trigonal Cu3Al [No. 156], (11-20) surface, 5.3 Å film
functional: rev-vdW-DF2
remark: doubtful: it includes the strain energy of another functional's geometry
surface energy γ: 1.51 J/m^2

tetragonal Fe2Pt3Ni [No. 123], (1 1 0) surface, 7.6 Å film
functional: HSE
remark: doubtful: it includes the strain energy of another functional's geometry
surface energy γ: 1.95 J/m^2

BaCo2F6 [P-31m], (11-20) surface, 5.3 Å film
functional: PET-OMat-S (machine-learned potential)
surface energy γ: 0.42 J/m^2

Ba6IrPt [R-3], (11-20) surface, 11.4 Å film
functional: GGA-PBEsol
surface energy γ: 0.50 J/m^2

tetragonal BaSc2As2 [No. 139], (1 0 0) surface, 6.6 Å film
functional: GGA-PBEsol
surface energy γ: 1.09 J/m^2

SrAl [P63/mmc], (10-10) surface, 11.6 Å film
functional: MS-PBEl
remark: doubtful: it includes the strain energy of another functional's geometry
surface energy γ: 0.81 J/m^2

tetragonal Cs2TlCl5 [No. 107], (1 0 0) surface, 7.7 Å film
functional: DFT-LDA
remark: doubtful: it includes the strain energy of another functional's geometry
surface energy γ: 0.16 J/m^2

MnP-type IrSi [Pnma], (010) surface, 8.1 Å film
functional: GGA-PBEsol
surface energy γ: 2.17 J/m^2

monoclinic NaSO2 [No. 13], (0 0 1) surface, 14.4 Å film
functional: DFT-LDA
remark: doubtful: it includes the strain energy of another functional's geometry
surface energy γ: 0.64 J/m^2

monoclinic Ca4IrZn [No. 15], (0 0 1) surface, 8.2 Å film
functional: MACE-MPA-0 (machine-learned potential)
surface energy γ: 0.62 J/m^2

C40 niobium disilicide [No. 180], (0001) surface, 8.8 Å film
functional: GGA-PBEsol
surface energy γ: 2.50 J/m^2

tetragonal Ba4CaAg [No. 123], (1 1 0) surface, 5.8 Å film
functional: WC
remark: doubtful: it includes the strain energy of another functional's geometry
surface energy γ: 0.55 J/m^2

monoclinic Cu2Ge3O8 [No. 12], (1 1 0) surface, 9.7 Å film
functional: r²SCAN+D3(BJ)-ATM
remark: not the ground state
surface energy γ: 1.30 J/m^2

tetragonal RuRh2NiAl4 [No. 99], (1 1 0) surface, 6.3 Å film
functional: r²SCAN+rVV10
surface energy γ: 2.37 J/m^2

tetragonal Pt4Si [No. 129], (1 0 0) surface, 7.9 Å film
functional: r²SCAN
surface energy γ: 1.82 J/m^2

monoclinic BaPd2SnSb [No. 11], (0 1 0) surface, 9.3 Å film
functional: GGA-PBEsol
surface energy γ: 0.84 J/m^2

rhombohedral Ni2AuSn4 [No. 166], (11-20) surface, 4.2 Å film
functional: HSEsol
remark: doubtful: it includes the strain energy of another functional's geometry
surface energy γ: 0.99 J/m^2

NiAs-type cobalt(II) sulfide, (10-10) surface, 8.6 Å film
functional: MS-PBEl
remark: doubtful: it includes the strain energy of another functional's geometry
surface energy γ: 0.58 J/m^2

tetragonal Co3Zn [No. 123], (1 1 0) surface, 7.1 Å film
functional: DFT-LDA
remark: doubtful: it includes the strain energy of another functional's geometry
surface energy γ: 2.63 J/m^2

monoclinic K2N2F [No. 12], (0 1 0) surface, 3.8 Å film
functional: HSE
remark: doubtful: it includes the strain energy of another functional's geometry
surface energy γ: 0.22 J/m^2

orthorhombic Mg4La2PtAg [No. 38], (0 1 0) surface, 4.4 Å film
functional: GGA-PBEsol
surface energy γ: 0.97 J/m^2

orthorhombic K2LiGaAs2 [No. 64], (1 1 0) surface, 4.8 Å film
functional: optB88-vdW
remark: doubtful: it includes the strain energy of another functional's geometry
surface energy γ: 0.52 J/m^2

monoclinic CaMnF6 [No. 12], (0 1 0) surface, 14.3 Å film
functional: HSE
surface energy γ: 0.58 J/m^2

Y2CoAg [P4/mmm], (110) surface, 9.5 Å film
functional: MACE-MPA-0 (machine-learned potential)
surface energy γ: 0.94 J/m^2

monoclinic Tl2Se5 [No. 12], (0 1 0) surface, 12.3 Å film
functional: WC
remark: doubtful: it includes the strain energy of another functional's geometry
surface energy γ: 0.19 J/m^2

monoclinic KGaSe2 [No. 15], (0 0 1) surface, 16.1 Å film
functional: PET-OMat-S (machine-learned potential)
surface energy γ: 0.26 J/m^2

MgSc4Ag [P4/mmm], (110) surface, 9.2 Å film
functional: HSE
remark: doubtful: it includes the strain energy of another functional's geometry
surface energy γ: 1.03 J/m^2

tetragonal La2AgCu [No. 123], (1 1 0) surface, 10.5 Å film
functional: r²SCAN
surface energy γ: 0.82 J/m^2

FePd2Cu [I4/mmm], (100) surface, 5.8 Å film
functional: PBEsol+SOC
surface energy γ: 2.06 J/m^2

triclinic InAlSe2 [No. 2], (0 1 0) surface, 15.1 Å film
functional: PET-MAD-S 1.6 (machine-learned potential)
surface energy γ: 0.16 J/m^2

rhombohedral KBiSe2 [No. 160], (11-20) surface, 4.2 Å film
functional: MACE-MPA-0 (machine-learned potential)
surface energy γ: 0.25 J/m^2

hexagonal Mg3Ir2PtIn3 [No. 189], (10-10) surface, 13.2 Å film
functional: r²SCAN+SOC
remark: doubtful: it includes the strain energy of another functional's geometry
surface energy γ: 1.20 J/m^2